hydroxylated α-Al2O3(0001) slab carrying 15.3 bridging OH groups per square nanometre, reaction O-H* + (O)2SiH2* → (O)3SiH* + H2 (later ligand exchange; following O-H* + SiH2Cl2 → O-SiH2Cl* + HCl and then O-H* + O-SiH2Cl* → (O)2SiH2* + HCl; the grafted Si is bonded to two O of the surface), computational cell spanning 1.37 nm^2 by RPBE//r²SCAN+rVV10 (remark: r2SCAN+rVV10 missed its lab check on barriers) => activation barrier 1.32 eV, reverse barrier (from the adsorbed products) 1.71 eV
hydrogen-covered germanium (001) 2×1 surface, reaction BCl3(g) + H* → BCl2* + HCl(g) (exchange with a surface group; the two bonds swap partners) at a surface Sn atom next to Ge, 2.56 nm² simulation cell by r²SCAN+rVV10 (remark: not checked against measurements) => activation barrier (from the adsorbed state) 1.44 eV, transition-state energy (relative to the separated reactants) 1.03 eV, reverse barrier (from the adsorbed products) 0.66 eV, overall barrier (largest rise from any state to a later one, desorption included) 1.44 eV
H-covered Ge(110) surface, apart from the reacting sites, reaction PCl3(g) → PCl2* + Cl* (dissociative adsorption) at two bonded surface atoms (bare Ge and bare Ge), 1.36 nm² simulation cell by r²SCAN+rVV10 (remark: this method missed its lab check on barriers; a lower path may exist) => activation barrier (from the adsorbed state) 0.41 eV, transition-state energy (relative to the separated reactants) -0.18 eV, reverse barrier 2.10 eV, overall barrier (largest rise from any state to a later one) 0.41 eV
otherwise H-covered AlN(0001), reaction C2H5* + H* → C2H6(g) (recombinative desorption) at two neighbouring top atoms (Al-C2H5 and Al-H), H on three top atoms in four, 1.00 nm² cell by rev-vdW-DF2//r²SCAN+rVV10 (remark: r2SCAN+rVV10 missed its lab check on barriers; the saddle covers only part of the step) => activation barrier 2.52 eV, overall barrier (largest rise from any state to a later one, desorption included) 2.52 eV
OCH3-terminated α-cristobalite SiO2(101) at 4.9 OCH3 nm⁻², etch step (*O)3Si(OCH3) + H2O(g) → (*O)3Si(OH) + CH3OH(g) (H2O replacing OCH3), lateral cell size: 1.63 nm² by rev-vdW-DF2//r²SCAN+rVV10 (remark: r2SCAN+rVV10 missed its lab check on barriers) => activation barrier (from the adsorbed state) 1.43 eV, transition-state energy (relative to the separated reactants) 1.01 eV, reverse barrier (from the adsorbed products) 1.22 eV
H/Si(100)-(2×1) with one H at each end of every dimer, reaction Si-H* + GeBr4 → Si-GeBr3* + HBr (ligand exchange on a hydrogen-ended surface), computational cell spanning 1.18 nm^2 by HSE06-D3(BJ)//r²SCAN+rVV10 with a ωB97M-V cluster correction (remark: not checked against measurements) => activation barrier (from the adsorbed state) 1.75 eV, transition-state energy (relative to the separated reactants) 1.18 eV, reverse barrier (from the adsorbed products) 1.73 eV, overall barrier (largest rise from any state to a later one, desorption included) 1.75 eV
bare amorphous HfO2, etch step *HfBr3 + HBr(g) → *HfBr3-Br + H (on 1 O), where Br is shared with Hf and Hf (HBr splitting its H-Br bond; once the site has reacted with 3 HBr), 1.19 nm² cell by ωB97M-V//r²SCAN+rVV10 (remark: not checked against measurements; a higher saddle may lie on the way; a lower path may exist; a surface atom is also pulled from its site; one patch of a glass that a learned potential made; the saddle covers only a later part of the step; the saddle may be that of another motion) => activation barrier (from the start of the path) 0.00 eV, transition-state energy (relative to the separated reactants) -0.68 eV, overall barrier (largest rise from any state to a later one) 0.00 eV
β-Si3N4(0001) with NH2 and NH coverages of 6.0 and 6.0 nm⁻², etch step (*N)Si(OH)3 + H2O(g) + H2O(g) → *NH + H2O(g) + Si(OH)4(g) (H2O breaking the last Si-N back bond, with a second H2O as the proton's relay; once the site has reacted with 2 H2O), lateral cell size: 1.50 nm² by r²SCAN+rVV10 (remark: this method missed its lab check on barriers) => activation barrier (from the adsorbed state) 1.83 eV, transition-state energy (relative to the separated reactants) 0.51 eV, reverse barrier (from the adsorbed products) 2.15 eV